Computed values

Cu$_{12}$Sn$_3$Sb (Pmm2, #25) (+1.5% (001) biaxial strain, out-of-plane dimension fixed) was studied in PET-OMat-S (machine-learned potential), where its strain energy per atom equals 4.676 meV atom⁻¹ and its mean in-plane stress σ$_∥$ (positive = tensile) equals 3.362 GPa.